Within r2SCAN, K2CdP2O7 (space group C2/c) is found to have a calculated energy band gap of 4.76 eV.